DFT results

crystal & case & functional & remark & jump distance [angstrom] & largest net host-atom displacement for the hop across the barrier [angstrom] & ETS − E(shallower site) for that single hop at coarser settings [eV] & barrier height of that single hop above the lower of its two minima, at coarser numerical settings [eV] \\
\hline
porous OSG low-k dielectric (SiCOH) with Si:CH3 = 3:2 (represented by Si27C18O45H54) & one N2 molecule, at the bottleneck in one periodic cell, closest contact 2.81 Å between N of the gas and H of the glass, opening centred 2.56 Å from the nearest atom of the undisturbed structure & r2SCAN+rVV10 & the glass is a bond-switching model; a lower path may be missing; the top is approximate, as no saddle converged & 6.8 & 0.1 & 0.02 & 0.11 \\